Simulation summary

Formula, Space group, Theory, Result
ScCo2BSi, I4mm, HSE06, C33 294.7 GPa; C44 131.1 GPa; Hill-averaged Poisson ratio 0.218; longitudinal sound velocity vl (polycrystalline) 7.967 km/s; shear sound speed (polycrystalline) 4.782 km/s; ΘD (elastic) 698.1 K
Pt3Sn, P63/mmc, r²SCAN, D(E) averaged from about 0.2 eV below to about 0.2 eV above EF 0.510 states/eV per atom